Formula & Space group & Method & Result \\
\hline
YIn₄N₅ & No. 87 & PET-MAD-S 1.6 (machine-learned potential) & volume 13.0 Å3/atom \\
SrPtCoAs₂ & No. 14 & PBE & unit cell dimension a 9.676 Å; cell length b 4.380 Å; c 8.726 Å; conventional unit cell angle β 90.50 deg \\